PBEsol predicts that an O interstitial at the Σ3 (112)[1-10] symmetric tilt grain boundary of CsCl-type RuAl (solute coverage 1.15 atoms/nm²) (remark: not checked against measurements) has a segregation energy relative to the equivalent site in bulk RuAl (negative if bound), most stable site of -0.58 eV.